Calculated properties

formula, case, method, remark, (2+/0) CTL above the VBM [eV], (2+/0) CTL below the CBM [eV]
amorphous InGaZnO4, "P on Ga's site, mean over sites", HSE06, this method failed its lab check; a learned potential made the glass; only 3 of 6 sites gave a value; often metastable; the carrier often lies away from the defect, 3.03, -0.28